* o-Hf0.5Zr0.5O2(100)/a-SiO2 heterostructure, Hf atom (bonded to 6 O at 1.93 to 2.52 Å; 2.4 Å from the defect's centre; 1.4 Å into the orthorhombic Hf0.5Zr0.5O2 from the interface) at an O vacancy (charge +2; 0.4 Å into the orthorhombic Hf0.5Zr0.5O2 from the interface) in a stack: r2SCAN ΔSCF on HSE06 geometries (remark: atoms' shifts narrowly missed their lab check; one small model of the interface; the alloy is an ordered stand-in; the frozen core made Hf's shifts 21% too large in test molecules; not converged with the cell's size) ΔEB(Hf 4f) relative to the same atom in the defect-free system 0.27 eV
* a-HfO2/ML-MoS2, Hf atom (bonded to 7 O at 2.06 to 2.27 Å; 3.0 Å from the defect's centre; 2.9 Å into the amorphous HfO2 from the interface) at interstitial H (charge +1; 5.4 Å into the amorphous HfO2 from the interface) in a stack: r2SCAN ΔSCF on HSE06+D3(BJ) geometries (remark: atoms' shifts narrowly missed their lab check; one small model of the interface; the frozen core made Hf's shifts 21% too large in test molecules) ΔEB(Hf 4f) relative to the same atom in the defect-free system 0.43 eV